Simulation summary

Within PBEsol, a neutral Si vacancy defect (site 2 of 5) in CSi$_{5}$ (No. 156) (24-atom supercell) is found to have a mean outward shift of the defect site's first shell of neighbours of -0.426 Å and a largest shift of a host atom of 0.450 Å.
Within r²SCAN, Ti$_{2}$SeS (No. 44) (remark: doubtful: it includes the strain energy of another functional's geometry) is found to have an energy of formation of -1.45 eV per atom.